PET-OMat-S+D3(BJ) (machine-learned potential) run on monoclinic As2 Ga1 In1 (Cm, monoclinic), 39% unlike-species pairs, Cm ordering finished: energy relative to the Cm order with 56% unlike pairs = 3.496 meV/atom
PBE run on monoclinic Al1 Ga1 N2 (Cm, monoclinic), 50% unlike-species pairs, Cm ordering finished: energy relative to the Cm order with 56% unlike pairs = 0.770 meV/atom
PBE run on monoclinic Mg1 O2 Zn1 (Cm, monoclinic), 50% unlike-species pairs, Cm ordering finished: energy relative to the Cm order with 56% unlike pairs = 1.181 meV/atom
PET-MAD-S 1.6 (machine-learned potential) run on monoclinic Al1 Ga1 Sb2 (Cm, monoclinic), 39% unlike-species pairs, Cm ordering finished: energy relative to the Cm order with 56% unlike pairs = -2.125 meV/atom